First-principles data

Task: estimate the DFT (r2SCAN) result for Y8O7 (Fm-3m).
Answer: enthalpy of formation -2.79 eV/atom

Task: estimate the perturbation theory (r2SCAN) result for monoclinic CdZn2Sb3 (P21/c) (temperature: 600, bands: hse06, carriers: holes, doping: 19).
Answer: ε∞ (AMSET input) 20.6